DFT results

| compound | symmetry | system | method | remark | result |
|---|---|---|---|---|---|
| Si_Hf in the W(110)/m-HfO₂(010)/W(110) stack | - | 2.8 Å from the electrode surface plane at interface 1, coordinated by 5 O, 9.4×10¹³ cm⁻² | DFT-PBEsol | one site in one model; includes another atom's leaving its site; not checked against measurements | defect formation energy at the Fermi level of the electrode, relative to Si and hcp Hf 2.43 eV |
| clean TiN(100) surface | - | (cyclopentadienyl)indium adsorbed, 1.16 nm² surface unit cell | RPBE//r2SCAN+rVV10 | not checked against measurements; its electronic state is in doubt | adsorption energy for molecular (undissociated) adsorption, negative if favorable 0.30 eV |
| (OH + H)/Si(100)-(2×1) (1 OH and 1 H per dimer, all OH on the same side of the row) | - | bis(ethylcyclopentadienyl)ruthenium adsorbed on a full inhibitor layer of (dimethylamino)trimethylsilane (bound by SiMe3(NMe2) + H* → SiC3H9* + C2H7N; 3.4 per nm²), less one molecule per cell,, 1.18 nm² surface unit cell | HSE06-D3(BJ)//r2SCAN+rVV10 | not checked against measurements | adsorption energy for molecular (undissociated) adsorption, negative if favorable -1.00 eV |
| freestanding (111)-oriented HfO₂ thin film 2 cation layers thick, cut from the ferroelectric orthorhombic Pca2_1 phase | - | top and bottom surfaces each with 4 adsorbed H₂O per 45 Å² cell, polar direction c | r2SCAN+rVV10 | not checked against measurements | average M–O_3c bond length on the positive polar face 2.10 angstrom; average q_Bader of O bound to 3 cations (P+ face) -1.31 e; average M–O_4c bond length on the positive polar face 2.18 angstrom; average q_Bader of O bound to 4 cations (P+ face) -1.35 e; mean bond length ⟨d⟩ between OH and its 1 cation neighbour on the face with positive bound charge 2.11 angstrom; avg. Bader partial charge of OH (bound to 1 cation, positive polar surface) -0.70 e |
| TaN (tantalum nitride) | P6̄m2, hexagonal | structure type WC, shear plane (0001), shear direction [21̄1̄0], other σij = 0 | DFT-r2SCAN | - | strain along the plane normal under 1.4% shear 0.0 %; strain along the plane normal under 3.5% shear 0.1 %; strain along the plane normal under 7% shear 0.2 %; strain along the plane normal under 10.5% shear 0.5 %; strain along the plane normal under 14% shear 0.9 % |
| 2H-aluminum nitride | - | C at an interstitial site (Cᵢ), q = -2 | DFT-PBEsol | from a small supercell, whose images affect the defect strongly | minimum principal value of the onsite force-constant tensor Φii of the carbon atom 16.8 eV/Å²; middle eigenvalue of the on-site force-constant matrix of C 20.8 eV/Å²; on-site IFC of C (stiffest axis) 40.9 eV/Å² |
| gas-phase dissociative electron attachment e⁻ + SnH3(OSiMe3) → SnH3 + OSiMe3⁻ | - | - | PBE0-D3(BJ)//ωB97X-D3(BJ) | not checked against measurements | thermochemical onset at 0 K 1.14 eV |
| tetragonal (P42/nmc) Hf0.5Zr0.5O2 with Al on 12.5% of the cation sites, Ce on 6.25% of the cation sites and compensating vacancies on 3.12% of the O sites | - | stress-free, one quasi-random Hf13Zr13Al4Ce2O62 cell | r2SCAN+rVV10 | the tetragonal cell is distorted, and is tetragonal only on average | average Born effective charge of Al 3.15 e; average Born effective charge of Hf 5.17 e; average Born effective charge of Zr 5.27 e; average Born effective charge of Ce 5.32 e; average Born effective charge of O -2.56 e |
| substitutional defect Cr_Zr in an unsupported 1T-ZrSe₂ sheet one monolayer thick | - | - | rev-vdW-DF2 | depends on the cell's size; a lower bound, as the guest's own compounds aren't counted; not checked against measurements | neutral dopant formation energy in Zr-rich conditions with bcc Cr as the dopant reference 3.10 eV; neutral dopant formation energy in Se-rich conditions with bcc Cr as the dopant reference -0.79 eV |
| a-InZnO (In:Zn = 1:1) | - | In atom (with a share of the trapped electrons; neighbours O at 2.04, 2.42 and 2.43 Å; H at 2.35 Å; nearest metal In at 2.82 Å; 2.22 Å from the defect) at an O vacancy holding one H (charge -1; as H on metal; the missing O was bonded to 1 In and 3 Zn; nearest metals Zn at 1.8 Å, Zn at 2.1 Å, In at 2.2 Å, Zn at 2.4 Å and Zn at 3.3 Å) | LAK on r2SCAN geometries | such values missed their lab check, which had only other elements; a learned potential made the glass; it may ionize in a larger cell; metals trap two of the electrons, and in HSE06 such forms are almost never as stable as charge +1 | ¹¹⁵In NMR quadrupolar coupling parameter C_Q -533 MHz; EFG tensor asymmetry 0.44 |
| Ta (tantalum) | Im3̄m, cubic | (100) equi-biaxial tensile straining with free Poisson relaxation perpendicular to the plane | RPBE | - | mean in-plane true stress σ∥ (biaxial ε = 0.8%) 1.63 GPa; mean in-plane true stress σ∥ (biaxial ε = 2%) 3.95 GPa; mean in-plane true stress σ∥ (biaxial ε = 3%) 5.49 GPa; mean in-plane true stress σ∥ (biaxial ε = 3.5%) 5.95 GPa; mean in-plane true stress σ∥ (biaxial ε = 4%) 5.87 GPa; mean in-plane true stress σ∥ (biaxial ε = 4.5%) 5.65 GPa |
| surface reaction CHCHCC_ads → C₂H₂_ads + C2_ads over Mo(111) | - | - | non-spin-polarized r2SCAN+rVV10//rev-vdW-DF2 in VASP | the same calculation in rev-vdW-DF2 missed its lab check; these minima needn't be the lowest | Ea (forward, from the last local minimum before the TS) 0.555 eV; reverse activation energy relative to the adjacent product-side local minimum 0.816 eV |